DFT results

PET-MAD-S 1.6 (machine-learned potential) predicts that a two-dimensional crystal of HfSTe (in-plane strain: +0.5%, biaxial) has an energy relative to the unstrained structure of 0.534 meV per atom and a mean normal membrane stress (tension positive) of 0.400 N/m.

rigid-ion Morse (force field) gives Sr$_2$ZrO$_4$ (space group Pbam) (ε$_{biax}$ = -1% in the (010) plane) an energy relative to the unstrained structure of 1.603 meV per atom and an average in-plane stress (tensile positive) of -1.674 GPa.

PET-OMat-S (machine-learned potential) predicts that stannous fluoride (space group P4$_1$2$_1$2) (-0.8% axial strain in the [100] direction) has an energy relative to the unstrained structure of 0.026 meV per atom and a uniaxial stress (+ tensile, − compressive) of -0.065 GPa.

PBE+D3(BJ) predicts that ordered In$_{0.25}$Ga$_{0.75}$Te (space group P3m1) (-1% axial strain in the [1$\bar{1}$00] direction) has an energy relative to the unstrained structure of 0.621 meV per atom and a uniaxial stress (+ tensile, − compressive) of -0.599 GPa.

PET-MAD-S 1.6 (machine-learned potential) gives BaAlSiH (space group P3m1) (-0.5% biaxial strain in the (0001) plane) an energy relative to the unstrained structure of 0.422 meV per atom and an average in-plane stress (tensile positive) of -0.640 GPa.

DFT (PBEsol) predicts that ordered W$_{0.75}$Mo$_{0.25}$O$_3$ (space group P4/mmm) (ε$_{biax}$ = +2.4% in the (110) plane) has an energy relative to the unstrained structure of 19.91 meV per atom and an average in-plane stress (tensile positive) of 9.630 GPa.

RPBE predicts that Al$_3$PAs$_2$ (space group I$\bar{4}$m2) (-2.25% axial strain in the [100] direction) has an energy relative to the unstrained structure of 4.181 meV per atom and a uniaxial stress (+ tensile, − compressive) of -2.594 GPa.

DFT (PBE) gives Sr$_2$HfTiO$_6$ (space group Fm$\bar{3}$m) (-1.2% axial strain in the [001] direction) an energy relative to the unstrained structure of 1.858 meV per atom and a uniaxial stress (+ tensile, − compressive) of -3.637 GPa.